Calculated properties

- cubic Na4Br3Cl (Pm-3m, cubic): WC (remark: doubtful: it includes the strain energy of another functional's geometry) NaCl–NaBr mixing energy (Fm-3m endmembers as reference) 8.248 meV per atom